Crystal, Case, Functional, Remark, Result
aqueous cleavage of the B-N bond of B(NH2)(OH)-NHB(NH2)2 (a cluster model of boron nitride) by water, "3 further explicit waters, in pure water, an alternative to the lowest path found, associative path", LC-ωPBE-D3(BJ)/SMD//B3LYP-D4, this method missed its lab check, Gibbs energy barrier at 25 °C (largest rise from the reactants or any minimum reached first) 88.5 kJ/mol
"the aqueous cleavage of the Ge-Si bond of Ge(OH)2-Si on an edge of a ten-atom cage cut from silicon and capped with H, as on a (100) face, with Si elsewhere (a cluster model of SiGe) by HF", "3 further explicit waters, etchant at 1 mol/L, associative path", PBE0-D3(BJ)/SMD//B3LYP-D4, this method missed its lab check; ωB97M-V's barriers for Ge and SiGe are far above those from measured etch rates, "Gibbs energy barrier at 25 °C (largest rise from the reactants or any minimum reached first) 128.7 kJ/mol; log10 of the Eyring rate per bond in s⁻¹ (25 °C, 1 mol/L of etchant) -9.7"
the aqueous cleavage of the Si-Br bond of Si(SiH3)3-Br (a cluster model of silicon after a halogen's etch) by F⁻, "1 further explicit water, etchant at 1 mol/L, associative path", ωB97M-V/SMD//B3LYP-D4, "this method missed its lab check; rough, as its top isn't a saddle; with so few waters the barrier may be far off", "Gibbs energy barrier at 25 °C (largest rise from the reactants or any minimum reached first) 21.1 kJ/mol; log10 of the Eyring rate per bond in s⁻¹ (25 °C, 1 mol/L of etchant) 9.1"
rupture of the Si–N linkage upon OH⁻ attack on SiF3–N(SiH3)2 (a molecular model of silicon nitride) in aqueous media, "4 further explicit waters, etchant at 1 mol/L, associative path", ωB97M-V/SMD//B3LYP-D4, this method missed its lab check; ωB97M-V's Si-N barriers are far below those from measured etch rates, "Gibbs energy barrier at 25 °C (largest rise from the reactants or any minimum reached first) 81.9 kJ/mol; log10 of the Eyring rate per bond in s⁻¹ (25 °C, 1 mol/L of etchant) -1.6"
hydrolytic cleavage of the silicon–oxygen bond of the SiO2 model compound Si(OSiH3)2(OH)-OH by H3O⁺ in aqueous acid, "3 further explicit waters, etchant at 1 mol/L, associative path", ωB97M-V/C-PCM//B3LYP-D4, "this method missed its lab check; probably too high, as the hydronium must stay beside the bond", "Gibbs energy barrier at 25 °C (largest rise from the reactants or any minimum reached first) 71.1 kJ/mol; log10 of the Eyring rate per bond in s⁻¹ (25 °C, 1 mol/L of etchant) 0.3"
the aqueous cleavage of the Si-N bond of Si(NHSiH3)F2-NHSiH3 (a cluster model of silicon nitride) by HO2⁻ (keeping its O-O bond), "3 further explicit waters, etchant at 1 mol/L, associative path", PBE0-D3(BJ)/SMD//B3LYP-D4, this method missed its lab check; ωB97M-V's Si-N barriers are far below those from measured etch rates, "Gibbs energy barrier at 25 °C (largest rise from the reactants or any minimum reached first) 47.5 kJ/mol; log10 of the Eyring rate per bond in s⁻¹ (25 °C, 1 mol/L of etchant) 4.5"
the aqueous cleavage of the W-O bond of WO2(OH)-OWO2OH (a cluster model of WO3) by HF, "1 further explicit water, etchant at 1 mol/L, a path on which the metal first binds the new group", ωB97M-V/C-PCM//B3LYP-D4, "this method missed its lab check; the vibrations don't confirm a saddle; the metal has fewer neighbors than in many solids, so may react far more easily than its film; the metal may hold too few waters; ωB97M-V's barriers on metals are below measured ones; forms with a further bridge, which can be much lower, were left out", "Gibbs energy barrier at 25 °C (largest rise from the reactants or any minimum reached first) 49.4 kJ/mol; log10 of the Eyring rate per bond in s⁻¹ (25 °C, 1 mol/L of etchant) 4.1"
Al–P bond oxidation in Al(OH)2(H2O)-PH2 (AlP cluster model) by aqueous H2O2, "3 further explicit waters, etchant at 1 mol/L, an alternative to the lowest path found, multistep oxidation", PBE0-D3(BJ)/SMD//B3LYP-D4, "this method missed its lab check; the metal has fewer neighbors than in many solids, so may react far more easily than its film; the metal may hold too few waters; ωB97M-V's barriers on metals are below measured ones", Gibbs energy barrier at 25 °C (largest rise from the reactants or any minimum reached first) 55.2 kJ/mol
"Si(OH)3–N(CH3)SiH3 + H2O (aqueous Si–N cleavage, SiCN cluster model)", "3 further explicit waters, in pure water, an alternative to the lowest path found, associative path", r2SCAN-D4/SMD//B3LYP-D4, this method missed its lab check; ωB97M-V's Si-N barriers are far below those from measured etch rates, Gibbs energy barrier at 25 °C (largest rise from the reactants or any minimum reached first) 70.0 kJ/mol
Si–N bond-breaking reaction of Si(NHSiH3)(NH2)2-NHSiH3 (a cluster representing silicon nitride) with HF and HCl in water, "3 further explicit waters, etchant at 1 mol/L, its parts already together, associative path", LC-ωPBE-D3(BJ)/SMD//B3LYP-D4, "this method missed its lab check; probably overstates the barrier, as another protonated group would leave first; ωB97M-V's Si-N barriers are far below those from measured etch rates", "Gibbs energy barrier at 25 °C (largest rise from the reactants or any minimum reached first) 47.2 kJ/mol; log10 of the Eyring rate per bond in s⁻¹ (25 °C, 1 mol/L of preassociated etchant) 4.5"
"aqueous-phase oxidation of Si(OH)F-Si at its Si-Si bond (edge site, H-passivated Si10 cluster, (100) model) by peracetic acid with HF", "3 further explicit waters, etchant at 1 mol/L, its parts already together, multistep oxidation", LC-ωPBE-D3(BJ)/SMD//B3LYP-D4, this method missed its lab check, "Gibbs energy barrier at 25 °C (largest rise from the reactants or any minimum reached first) 76.2 kJ/mol; log10 of the Eyring rate per bond in s⁻¹ (25 °C, 1 mol/L of preassociated etchant) -0.6"
the aqueous cleavage of the Si-O bond of Si(OSiH3)F2-OSiH3 (a cluster model of SiO2) by F⁻, "3 further explicit waters, etchant at 1 mol/L, an alternative to the lowest path found, associative path", ωB97M-V/SMD//B3LYP-D4, this method missed its lab check, Gibbs energy barrier at 25 °C (largest rise from the reactants or any minimum reached first) 57.2 kJ/mol